DFT results

With r2SCAN meta-GGA, we obtain for cubic Nb3Pd (Pm-3n) an average volume per atom of 17 Å3/atom.